Zr4CN3 [Pm-3m] was studied in DFT (PBE) (remark: doubtful: it includes the strain energy of another functional's geometry), where its energy of mixing from ZrN and ZrC in the Fm-3m structure equals -29.03 meV/atom.
Within r2SCAN meta-GGA, Zr4C3N [Pm-3m] (remark: doubtful: it includes the strain energy of another functional's geometry) is found to have an energy of mixing from ZrN and ZrC in the Fm-3m structure of -46.20 meV/atom.